- the gas-phase dissociative electron attachment e⁻ + Ta(tBu)F4 → Ta(tBu)F3⁻ + F: B2GP-PLYP-D3(BJ)//ωB97X-D3(BJ) (remark: not checked against measurements) thermochemical onset at 0 K 5.02 eV
- clean alpha-Al2O3 (0001), ordered monolayer of the thiol C12H23F3S (R-SH → RS* + H*, R = 12,12,12-trifluorododecyl, H* on a surface anion): BEEF-vdW on rev-vdW-DF2 geometries (remark: not checked against measurements; a small difference, which magnifies errors) differential reaction energy per molecule from 2.56 to 3.41 molecules/nm² (negative = favorable) -2.2 eV
- Si(100)-(2×1) surface with every surface dimer terminated by one H per atom, etch step (*Si)2(*SiH)Si(OH) + H2O(g) → (*Si)2Si(OH)2 + *SiH2 (H2O breaking the Si-Si dimer bond), 1.18 nm² supercell: transition-state theory on ωB97M-V//r2SCAN+rVV10 (remark: r2SCAN+rVV10 missed its lab check on barriers) log10 of the rate per empty site in s⁻¹ for gas-phase reactant at 1 Torr crossing the barrier at 25 °C -13.8, log10 of the rate per empty site in s⁻¹ for gas-phase reactant at 1 Torr crossing the barrier at 250 °C -6.9, log10 of the rate per empty site in s⁻¹ for gas-phase reactant at 1 Torr crossing the barrier at 600 °C -3.1, log10 of the rate coefficient in s⁻¹ for crossing the activation barrier from the adsorbed state, 25 °C -10.0, log10 of the rate coefficient in s⁻¹ for crossing the activation barrier from the adsorbed state, 250 °C -0.6, log10 of the rate coefficient in s⁻¹ for crossing the activation barrier from the adsorbed state, 600 °C 4.4
- H_i in a-In-Ga-Zn-O (In:Ga:Zn = 2:3:1): HISS (remark: a learned potential made the glass; not checked against measurements) width (standard deviation) of the distribution of (+1/-1) transition levels over sites (charge -1 limited to the hydride form) 0.27 eV
- amorphous ternary oxide containing indium and zinc in a mole ratio of 1 to 2, Zn atom (bonded to 4 O; 2.47 Å from the defect) at interstitial H (charge +1; as a hydroxyl; nearest metals Zn at 2.5 Å, In at 2.5 Å, In at 2.7 Å, In at 2.7 Å and In at 2.8 Å): LAK on r2SCAN geometries (remark: such values missed their lab check; a learned potential made the glass) ⁶⁷Zn NQCC (C_Q) -25.0 MHz
- aqueous [Cu(HSO4)(H2O)3], distorted seesaw, singlet, ligand bound by 1 sulfuryl O, protonated at sulfuryl O; ligand, in any protonation state: sulfate: B3LYP-D4/C-PCM with no outer waters d(O–H) of the most positively charged hydrogen 0.971 Å, zero-point energy 268.1 kJ/mol, coordination number of Cu 4
- monoclinic HfO2, point defect Ta_i, total spin moment of 0 μB in the +5 charge state and 1 μB in the +4 charge state: DD-r2SCAN (remark: the same atoms are lower as another defect; an unsure charge correction; such values missed their lab check) E_rel (q = +5, from the q = +4 geometry) 0.97 eV, S (q = +5, from the q = +4 geometry) 23, effective phonon energy ħΩ in charge state +5, along the +5/+4 configuration coordinate 36 meV, E_rel (q = +4, from the q = +5 geometry) 1.00 eV, S (q = +4, from the q = +5 geometry) 23, effective phonon energy ħΩ in charge state +4, along the +5/+4 configuration coordinate 36 meV
- bare Mo(110) vs. a-HfO2 (6.7 OH/nm²), initial uptake of tetrakis(dimethylamido)hafnium after the inhibitor (dimethylamino)trimethylsilane (100 Pa; a full layer wherever it stays), precursor pressure of 10 Pa: transition-state theory on optB88-vdW//r2SCAN+rVV10 (no better than guessing on published processes) (remark: r2SCAN+rVV10 missed its lab check on sticking probabilities; first steps on ideal surfaces, not a film's selectivity; one patch of a glass that a learned potential made; the limits are for a further step that takes 1 s or no time; this approach missed its lab check on selectivity; uptake on HfO2 is rough; uptake on Mo(110) may be too high) minimum log10 ratio of the uptake rate on Mo(110) to that on HfO2 at 150 °C -11.8, minimum log10 ratio of the uptake rate on Mo(110) to that on HfO2 at 250 °C -9.3, upper bound on log10 of the uptake-rate ratio, Mo(110) to HfO2, at 150 °C 1.1, upper bound on log10 of the uptake-rate ratio, Mo(110) to HfO2, at 250 °C 0.9
- gas-phase DEA reaction LuH3 + e⁻ → LuH2⁻ + H: B2GP-PLYP-D3(BJ)//ωB97X-D3(BJ) (remark: not checked against measurements) thermochemical onset at 0 K 2.10 eV
- W–ligand bond cleavage in W(CH3C(CH2)(CH3)N)((CH3)3CN)* yielding W((CH3)3CN)* + CH3C(CH2)(CH3)N* on W(110): rev-vdW-DF2 stretched W-C bond length in the TS geometry (bond breaking) 3.19 Å, ν‡ (magnitude of the imaginary frequency, fixed slab) 248 cm⁻¹, Bader charge on the adsorbate in the transition state (net) -1.80 e, ZPE correction to E_a,fwd -0.04 eV
- reaction 10/3 RuAl(s) + [RuF5]2(g) → 10/3 AlF3(s) + 16/3 Ru(s): r2SCAN+rVV10//rev-vdW-DF2 (remark: this method missed its lab check, putting depositions too far uphill) reaction energy from total electronic energies -25.30 eV, free energy of reaction, ΔG_r, at 200 °C and a partial pressure of 1 bar for each gas -23.71 eV, free energy of reaction, ΔG_r, at 300 °C and a partial pressure of 1 bar for each gas -23.40 eV, free energy of reaction, ΔG_r, at 400 °C and a partial pressure of 1 bar for each gas -23.09 eV
- gaseous Hf(NEt2)3, name: tris(diethylamido)hafnium: binary-encounter-Bethe (BEB) theory on Hartree-Fock orbitals with an ωB97M-V threshold (remark: not checked against measurements; Hartree-Fock's electronic state may differ from DFT's) maximum total ionisation cross section by electron impact 43.3 Å², position of the maximum in the electron ionisation cross-section 74 eV